DFT results

Al2 As5 B2 Ga1 (R3m) by GGA-PBEsol (remark: without LO-TO splitting) → highest phonon wavenumber at q = 0 (without LO–TO splitting) 631 cm-1
ScRhPt2 (P4/mmm) by HSE06 (remark: without LO-TO splitting) → highest phonon wavenumber at q = 0 (without LO–TO splitting) 244 cm-1
ordered NiAl₁.₅In₀.₅ (Pn3̄m) by r²SCAN → ΔEf -0.33 eV per atom
ruthenium diselenide (P4₂/mnm) by r²SCAN → average DOS within approximately ±0.2 eV of the Fermi level 0.479 states/eV per atom
Br2 K2 O1 Rb2 (I4/mmm) by GGA-PBEsol (remark: doubtful) → ⟨ε∞⟩ 2.849, long-wavelength index of refraction (isotropic average) 1.688
Ge1 Ni3 Zr8 (P422), lattice parameters set to Zr₈Si₃Ge values by GGA-PBEsol → lowest ω_opt(Γ) (< 0 if imaginary) 63.44 cm-1
Br5 Cl1 Cs2 Ru1 (I4mm) by r²SCAN → magnetic moment per atom 0.22 Bohr magnetons per atom
trimagnesium dinitride (P6₃/mmc) by GGA-PBEsol → Hill-averaged shear modulus GH 73.68 GPa, Young's modulus (Voigt–Reuss–Hill average) 181.5 GPa, c11 211.2 GPa, c12 94.31 GPa, c13 48.83 GPa